Q: What does rev-vdW-DF2 give for a single Mg adatom on monolayer 1T-HfS2 (unreacted with the surface) (remark: the same calculation in r2SCAN+rVV10 missed its lab check)?
A: The E_bind vs. free atom (> 0 if bound) is 1.34 eV.

Q: What does r2SCAN+rVV10 give for a Mn monomer on Al(111) (unreacted with the surface) (remark: this method missed its lab check)?
A: The E_bind vs. free atom (> 0 if bound) is 2.14 eV.

Task: estimate the GGA-PBEsol result for a single Re adatom on monolayer WS2 (unreacted with the surface) (remark: the same calculation in r2SCAN+rVV10 missed its lab check; the intact adatom is only metastable).
Answer: E_bind vs. free atom (> 0 if bound) 2.02 eV

Q: What does r2SCAN+rVV10 give for a single Fe adatom on clean MgO(100) (unreacted with the surface) (remark: this method missed its lab check)?
A: The E_bind vs. free atom (> 0 if bound) is 1.71 eV.

Q: What does HSE06+D3(BJ)//r2SCAN+rVV10 give for a single Pd adatom on hydroxylated monoclinic HfO2(-111), with 2.3 terminal OH and 2.3 bridging OH per nm² (unreacted with the surface) (remark: the same calculation in r2SCAN+rVV10 missed its lab check)?
A: The E_bind vs. free atom (> 0 if bound) is 2.17 eV.

Task: estimate the r2SCAN+rVV10 result for a single Nb adatom on α-cristobalite SiO2(101) with 2.4 OSiMe3 and 2.4 OH per nm² (unreacted with the surface) (remark: this method missed its lab check; an atom lies within the surface; rests on an intact structure that is metastable against reacting with the surface).
Answer: E_bind vs. free atom (> 0 if bound) 1.02 eV

Task: estimate the r2SCAN+rVV10 result for Nb (isolated adatom) on TaN (cubic phase, bare (100) surface, distorted) (unreacted with the surface) (remark: this method missed its lab check; rests on an intact structure that is metastable against reacting with the surface; the slab's magnetism may be an artefact; a soft, vacancy-free slab, unlike the real crystal).
Answer: E_bind vs. free atom (> 0 if bound) 4.11 eV

Q: What does HSE06+D3(BJ)//r2SCAN+rVV10 give for a single Mn adatom on bare InP(110) (unreacted with the surface) (remark: the same calculation in r2SCAN+rVV10 missed its lab check; the intact adatom is only metastable)?
A: The E_bind vs. free atom (> 0 if bound) is 2.21 eV.

Q: What does RPBE give for Sn/Ru(0001) (single adatom, 1 ML H in fcc hollows) (unreacted with the surface) (remark: the same calculation in r2SCAN+rVV10 missed its lab check; includes the adatoms' reaction with the surface's H)?
A: The E_bind vs. free atom (> 0 if bound) is 2.79 eV.

Q: What does rev-vdW-DF2 give for an isolated Mn adatom on clean wurtzite ZnO(10-10) (unreacted with the surface) (remark: the same calculation in r2SCAN+rVV10 missed its lab check; the intact adatom is only metastable)?
A: The E_bind vs. free atom (> 0 if bound) is 2.40 eV.

Q: What does r2SCAN+rVV10 give for a single Sb atom adsorbed on the H-passivated Si(100)-2×1 surface with one H per dimer atom (unreacted with the surface) (remark: this method missed its lab check; rests on an intact structure that is metastable against reacting with the surface)?
A: The E_bind vs. free atom (> 0 if bound) is 0.22 eV.

Q: What does r2SCAN+rVV10 give for one zinc atom adsorbed on a 1T-phase PtSe2 monolayer (unreacted with the surface) (remark: this method missed its lab check)?
A: The E_bind vs. free atom (> 0 if bound) is 0.34 eV.

Q: What does r2SCAN+rVV10 give for a single Nb adatom on clean TiC(100) (unreacted with the surface) (remark: this method missed its lab check)?
A: The E_bind vs. free atom (> 0 if bound) is 4.55 eV.

Task: estimate the rev-vdW-DF2 result for a single Ti adatom on bare Ge(100), with buckled dimers (p(2×2)) (including any reaction with the surface) (remark: the same calculation in r2SCAN+rVV10 missed its lab check; an atom lies within the surface; it reacts with the surface, and a lower structure may well be missing).
Answer: E_bind vs. free atom (> 0 if bound) 5.64 eV

Q: What does RPBE give for a Re monomer on the bare WC(0001) surface with W termination (unreacted with the surface) (remark: the same calculation in r2SCAN+rVV10 missed its lab check)?
A: The E_bind vs. free atom (> 0 if bound) is 5.61 eV.

Q: What does RPBE give for a Re monomer on Rh(111) (unreacted with the surface) (remark: the same calculation in r2SCAN+rVV10 missed its lab check)?
A: The E_bind vs. free atom (> 0 if bound) is 4.60 eV.